Simulation summary

HSE06@PBE run on HfO2 [P42/nmc], (100) surface, 3.6 Å film finished: ionization potential (IP) = 7.34 eV